DFT results

(11-20) HNiOCl surface (P6_3mc, #186), 6.6 Å film by HISS → net magnetic moment 0.5 μB/atom
AlNi2Ta, (110) thin film, about 13 Å thick, with Fe for the outermost Ni by DFT (r2SCAN) → net magnetic moment 0.3 μB/atom